First-principles data

Zr3Pt2Si4 [C2/m, monoclinic]
functional: DFT-LDA
theoretical electronic band gap: 0.00 eV